Computed values

At the rev-vdW-DF2 level, the reaction tmeda* → CH3N(CH2)CH2CH2N(CH3)CH3* + H* on Co/Si-terminated CoSi2(110) (tmeda: tetramethylethylenediamine) (remark: not checked against measurements) shows a reaction energy with each species adsorbed separately of -0.02 eV.